Simulation summary

A 2D sheet of W$_{2}$S$_{3}$Se (+1% uniaxial strain along a shortest lattice vector) was studied in vdW-DF-cx, where its calculated direct gap E$_{g}$,dir equals 1.805 eV. Within LDA, ZnCdIn$_{4}$O$_{8}$ (space group F$\bar{4}$3m, cubic) is found to have a calculated direct gap E$_{g}$,dir of 1.057 eV. Within HSE06@PBE, SiSbAsO$_{7}$ (space group P6$_{3}$, hexagonal) is found to have a calculated direct gap E$_{g}$,dir of 3.876 eV. Ge$_{4}$S$_{2}$SeTe (space group Pm, monoclinic) was studied in HSE06@PBE, where its calculated direct gap E$_{g}$,dir equals 0.524 eV.